Calculations on Ca3WO6 (C2/m) (+1.5% uniaxial strain along [100]) with r²SCAN yield a length of lattice vector a of 9.862 Å, a lattice parameter b of 5.707 Å, a lattice parameter c of 5.673 Å, a calculated density of 5.037 g/cc, an average nearest-neighbor distance of 2.037 Å and a smallest first-neighbour distance of oxygen of 1.925 Å.
With r²SCAN, we obtain for Ca4PdZn (P4/mmm) an E_f of -0.32 eV atom⁻¹.